First-principles data

With HLE17, we obtain for LiGdO2 (Pnma) a magnetization M of 1.75 μB per atom.
Calculations on a (100)-oriented surface of Co3Si (Pmmn) (7.9 Å film) with HSE yield a magnetization M of 1.31 μB per atom.
With GGA-PBEsol, we obtain for the (100) surface of NpRh2Ge2 (I4/mmm) (4.0 Å film) a magnetization M of 0.74 μB per atom.
With GGA-PBEsol, we obtain for MgMn2F6 (R-3) a magnetization M of 1.11 μB per atom.
With HSEsol, we obtain for a (10-10)-oriented surface of Co3Zn (R-3m) (5.8 Å film) a magnetization M of 1.42 μB per atom.
Calculations on a (100)-oriented surface of La3Cu2Sn2 (Immm) (10.9 Å film) with LDA yield a magnetization M of 0.00 μB per atom.
With GGA-PBEsol, we obtain for a (11-20)-oriented surface of LaCrAs2 (R-3m) (6.0 Å film) a magnetization M of 0.75 μB per atom.
Calculations on a (110) film of Mg2ZrTi (about 8 Å thick, with Ag for the outermost Mg) with HSE yield a magnetization M of 0.30 μB per atom.